Computed values

Task: estimate the rev-vdW-DF2 result for the reaction C6H6* → cyclo[CCHCHCHCHCH]* + H* on Si-terminated Mo3Si(110) (remark: this method missed its lab check).
Answer: intrinsic activation energy of the surface step, from the adsorbed reactant 1.01 eV and transition-state energy referenced to the vapor-phase reactant 0.49 eV

Task: estimate the rev-vdW-DF2 with HSE06 band edges result for a Na_Hf center in monoclinic HfO2 (each chemical potential set to the energy per atom of the pure element) (remark: not checked against measurements).
Answer: formation energy with the Fermi level at midgap 7.15 eV and lowest-formation-energy charge state at midgap -3 e

Task: estimate the DLPNO-CCSD(T)/CBS//B3LYP-D4 plus ωB97M-V/SMD solvation result for HF2⁻-induced Si–Si cleavage of Si(OH)3-SiH2OH in water (cluster model for Si) (3 additional explicit water molecules, 1 M etchant, associative mechanism) (remark: this method missed its lab check).
Answer: free energy of the product complex with respect to the isolated reactants at 25 °C -131.2 kJ/mol

Q: What does HSE06 on r2SCAN+rVV10 geometries give for TiO2 (rutile phase, 8-f.u. supercell, 1 Ti replaced with Si) ((110) layer biaxially strained by -2%, C2/m space group) (remark: not checked against measurements; for one orientation of the dopants)?
A: The calculated energy gap is 3.50 eV.

Q: What does harmonic transition-state theory on optB88-vdW//rev-vdW-DF2 give for the reaction CCCC* → 2 C2* on Ir(211) (remark: the same calculation in rev-vdW-DF2 missed its lab check on barriers)?
A: The log10 k_fwd (s⁻¹) at 200 °C is 6.0, the log10 k_fwd (s⁻¹) at 300 °C is 7.3, the log10 k_fwd (s⁻¹) at 400 °C is 8.2 and the common logarithm of the rate constant of the back reaction in s⁻¹ per site, at 300 °C and unit coverages is -1.7.

Q: What does LAK on r2SCAN geometries give for an O atom (bonded to 2 In, 1 Ga and 1 Zn; 3.89 Å from the defect) at interstitial H (charge -1; as a hydroxyl; nearest metals Ga at 2.3 Å, In at 2.4 Å, Ga at 2.4 Å, Ga at 2.6 Å and In at 3.0 Å) in amorphous InGaZnO4 (remark: such values missed their lab check; a learned potential made the glass; metals trap two of the electrons, and in HSE06 such forms are almost never as stable as charge +1; includes a lasting rearrangement of the glass)?
A: The oxygen-17 quadrupolar coupling C_Q is 2.47 MHz.

Q: What does RPBE//rev-vdW-DF2 give for CCHCHCHCC* on Rh(111) (remark: the same calculation in rev-vdW-DF2 missed its lab check)?
A: The formation energy referenced to gas-phase CH4 and H2 is 8.09 eV.

Q: What does LDA give for a bilayer of WSSe (S-W-Se from the bottom) on WSSe (Se-W-S from the bottom) in AbA BaB stacking (stacking written from the bottom layer up, anion sites capitalized) (remark: not checked against measurements)?
A: The VBM relative to the vacuum level above is -4.726 eV and the vacuum-aligned CBM (top-side vacuum reference) is -3.706 eV.

Q: What does HSE06 + Boltzmann transport with a constant relaxation time give for monoclinic Ni3Sn4 [C2/m] (r2SCAN-optimized geometry with lattice parameters b < c < a) (remark: the same calculation in r2SCAN missed its lab check on Hall coefficients for a constant mean free path; so anisotropic that a polycrystal's value can lie far from the mean)?
A: The ordinary Hall effect (OHE) coefficient averaged over orientations at 295 K (weak field, negative for electrons) is 2.70 ×10⁻¹⁰ m³/C.

Task: estimate the transition-state theory on r2SCAN+rVV10 result for the reaction [C5H9O2]* + HfCp(NMe2)3 → NMe2* + [C5H9O2]Hf(C5H5)(NMe2)2* (HfCp(NMe2)3 = (cyclopentadienyl)tris(dimethylamido)hafnium) at a full inhibitor layer of pivalic acid (bound by tBuCOOH → C5H9O2* + ½ H2; 3.8 per nm²) on bare Ru(0001) slab (1.57 nm² surface unit cell, gas-phase pressure of 10 Pa) (remark: not checked against measurements; from a constrained structure, not a true saddle; the final products' energy is unknown; with estimated vibrations).
Answer: log10 of the net rate per site in s⁻¹ at 150 °C, ignoring competing reactions -47.2, log10 of the net rate per site in s⁻¹ at 250 °C, ignoring competing reactions -39.5 and log10 of the net rate per site in s⁻¹ at 350 °C, ignoring competing reactions -34.3

Q: What does r2SCAN+rVV10 give for cation-deficient wurtzite Zn0.67Mg0.33O with 6.25% of cation sites vacant to compensate Al on 12.5% of cation sites (zero pressure, one Zn23Mg16Al6O48 SQS) (remark: not checked against measurements)?
A: The ε_11^S (static, ⊥ c) is 7.02 and the c-axis static dielectric constant, strain-clamped is 8.67.

Task: estimate the scalar-relativistic ωB97M-V result for a pair of neutral Sr and Bi atoms in vacuum (lowest-lying state found, measured from the free-atom dissociation limit) (remark: not checked against measurements).
Answer: V(r = 0.8 Å) 738.8 eV, V(r = 0.9 Å) 460.7 eV and V(r = 1 Å) 296.8 eV

Q: What does RPBE + defect scattering theory give for a Zr_i center in cubic Zr3Al [Pm-3m] (remark: not checked against measurements; a host atom left its site as it relaxed)?
A: The residual resistivity per atomic percent in the dilute limit is 63.0 μΩ cm per at.%.

Q: What does RPBE//r2SCAN+rVV10 give for the reaction O-Sn(NMe2)3* → O-SnH(NMe2)2* + MeN=CH2 (β-hydride elimination; following O-H* + Sn(NMe2)4 → O-Sn(NMe2)3* + HNMe2; the grafted Sn is bonded to one O and one OH of the surface) on hydroxylated rutile SnO2(110) (4.7 terminal OH nm⁻², 4.7 bridging OH nm⁻²) (1.29 nm² supercell) (remark: not checked against measurements; other bonds change too; sensitive to the slab's thickness)?
A: The E_rxn to fully separated products is 0.30 eV, the reaction energy to the adsorbed products, before desorption is 0.46 eV and the desorption energy E_des (gaseous product) is -0.16 eV.

Task: estimate the r²SCAN result for an O atom (bonded to 1 In and 3 Zn; 2.84 Å from the defect) at an O vacancy holding one H (charge +1; as H on metal; the missing O was bonded to 1 In and 3 Zn; nearest metals Zn at 1.9 Å, Zn at 2.0 Å, Zn at 2.1 Å, Zn at 2.7 Å and In at 3.0 Å) in amorphous oxide of In and Zn in the atomic ratio 1:1 (remark: such values missed their lab check; a learned potential made the glass; includes a lasting rearrangement of the glass).
Answer: oxygen-17 quadrupolar coupling C_Q 2.98 MHz and asymmetry η_Q of the quadrupole coupling tensor 0.05

Task: estimate the PBE0-D3(BJ)/SMD//B3LYP-D4 result for the aqueous cleavage of the Si-O bond of Si(OH)3-OAl(OH)3⁻ (a cluster model of a silicate of Al) by water (associative mechanism, in pure water, 3 extra water molecules treated explicitly) (remark: this method missed its lab check; includes the metal's uptake of water; the metal may hold too few waters; forms with a further bridge, which can be much lower, were left out).
Answer: free energy of the pre-reaction complex with respect to the isolated reactants at 25 °C -6.7 kJ/mol, first transition-state Gibbs energy referenced to infinitely separated reactants (silicon–oxygen bond formation and 2 hydrogen transfers, 25 °C) 103.0 kJ/mol, ΔG(separated reactants → intermediate adduct) at 25 °C 58.7 kJ/mol, G_rel(TS2) at 25 °C (Si–O bond rupture, isolated reactants = 0) 60.7 kJ/mol and free energy of the product complex with respect to the isolated reactants at 25 °C 13.3 kJ/mol

Q: What does RPBE//rev-vdW-DF2 give for the surface reaction CH3CH(CH2)CH2_ads → CH3C(CH2)CH2_ads + H_ads on IrAl(110), Al/Ir termination (remark: not checked against measurements)?
A: The reaction energy for separately adsorbed reactants and products is -0.41 eV.

Q: What does rev-vdW-DF2//r2SCAN+rVV10 give for iPrOH adsorbed on α-cristobalite SiO2(101) with 2.4 OSiMe3 and 2.4 OH per nm² (molecular adsorption, coverage 0.61 nm⁻²) (remark: not checked against measurements; one of several forms of this termination)?
A: The energy of adsorption, negative when adsorption is favorable is -0.75 eV.

Q: What does r2SCAN + T-matrix and Boltzmann transport give for Zr on Mg's site in MgO [Fm-3m] (charge +2, no free-carrier scattering, 1e20 defects/cm³) (remark: this method missed its lab check on dopants that give free carriers; the defect's scattering is probably a little low)?
A: The mode-averaged phonon-defect scattering rate at 2 THz with only the interatomic force constants (IFCs) perturbed is 0.058 ns⁻¹, the mode-averaged phonon-defect scattering rate at 3 THz with only the interatomic force constants (IFCs) perturbed is 0.49 ns⁻¹, the mode-averaged phonon-defect scattering rate at 4 THz with only the interatomic force constants (IFCs) perturbed is 1.8 ns⁻¹, the mode-averaged phonon-defect scattering rate at 6 THz with only the interatomic force constants (IFCs) perturbed is 11 ns⁻¹, the mode-averaged phonon-defect scattering rate at 8 THz with only the interatomic force constants (IFCs) perturbed is 88 ns⁻¹ and the mode-averaged phonon-defect scattering rate at 12 THz with only the interatomic force constants (IFCs) perturbed is 190 ns⁻¹.

Task: estimate the LDA on r2SCAN+rVV10 geometries result for an isolated slab with 6 metal-atom layers built from bulk P42/nmc ZrO2 in the (001) orientation (indexing cell 3.6 Å × 3.6 Å × 5.2 Å, HCl uptake of 1 per 26 Å² per side) (remark: not checked against measurements; the film left that phase as it relaxed, and what it became depends on the search; sensitive to the arrangement of H).
Answer: magnitude of the vacuum potential step across the slab 0.00 eV

Task: estimate the ωB97M-V//ωB97X-D3(BJ) result for gaseous HfCl2(OSiMe3) (name: dichloro(trimethylsiloxo)hafnium) (remark: not checked against measurements).
Answer: electron affinity E(optimized neutral) − E(optimized anion) 1.07 eV

Task: estimate the ωB97M-V//ωB97X-D3(BJ) result for the gas-phase ion-pair formation e⁻ + MgH(vinyl) → Mg(vinyl)⁺ + H⁻ + e⁻ (remark: not checked against measurements).
Answer: thermodynamic threshold energy at 0 K 8.91 eV

Q: What does ωB97M-V//ωB97X-D3(BJ) give for the gas-phase dissociation BMe(NMe2)⁺ → B(NMe2)⁺ + CH3 (remark: not checked against measurements)?
A: The dissociation energy at 0 K is 5.72 eV.

Task: estimate the PW6B95-D3(BJ)//ωB97X-D3(BJ) result for the gas-phase reaction CoCp(CO)2 + Si(CH3)(OSiH3)3 → Co(CH3)(CO)2 + Si(OSiH3)3(cyclo[CHCHCHCHCH]) (second reactant: a molecular model of a methyl; surface modeled: a low-k organosilicate) (remark: not checked against measurements).
Answer: enthalpy change at 298 K from the separated reactants to the singlet activated complex of step 1 of 2 210.6 kJ/mol